- the reaction SiI* + H* → HI* + Si* on Si-terminated TiSi(210) (axes b < c < a): rev-vdW-DF2 (remark: the saddle is only one stage's, and another may be higher; DFT didn't follow the whole path) Si-I separation at the saddle point for the dissociating bond 2.91 Å, I-H bond length in the transition state (forming bond) 1.82 Å, ν‡ (magnitude of the imaginary frequency, fixed slab) 429 cm^-1, net Bader charge on the adsorbate in the activated complex -0.47 e, ZPE correction to Ea,fwd -0.07 eV